DFT results

Formula & Symmetry & System & Method & Surface energy γ [J m⁻²] \\
\hline
SrCu2O2 & I41/amd & (100) surface & DFT-r2SCAN & 0.74 \\